## a-SiO2 surface at a coverage of 4.1 OH/nm², band of the Hf-N stretch of N bonded to two C and Hf (mixed with the skeletal bend at N bonded to two C and Hf; the lower in wavenumber of 2 such; one mode per cell) at the reacting site before the step O-H* + O-Hf(C5H5)(NMe2)2* → (O)2Hf(C5H5)(NMe2)* + HNMe2 (earlier: HfCp(NMe2)3 binds at O-H and loses NMe2 as HNMe2), 1.5 nm² surface cell
DFT-PBEsol results
remark: one small patch, and a learned potential made the glass
bond length averaged over the stretching bonds: 2.096 Å